At the DD-r2SCAN level, a nearest-neighbor V<sub>In</sub>–Ga<sub>Zn</sub> pair in IGZO (P2/m) (with an ordered cation distribution, In sublattice site surrounded by 6 O at 2.19 Å on average, net spin moment 2 μB when the charge is +2 and 1 μB when it is +1) (remark: the same atoms are lower as another defect; such values missed their lab check) shows a PL FWHM (0 K, electron capture, initial charge +2) of 0.52 eV.